Au2 Ge1 Si1 Y2 in P-6m2 by r2SCAN -> density of states at the Fermi energy including spin-orbit interaction 0.38 per eV per atom
Br10 Na1 Pu4 in I4/m by r2SCAN+rVV10 -> density of states at the Fermi energy including spin-orbit interaction 0.94 per eV per atom
Nb3 Se8 W1 in Cm by r2SCAN+rVV10 -> density of states at the Fermi energy including spin-orbit interaction 0.16 per eV per atom
Ga4 La2 Mg1 Pt3 in P-4m2 by r2SCAN -> density of states at the Fermi energy including spin-orbit interaction 0.53 per eV per atom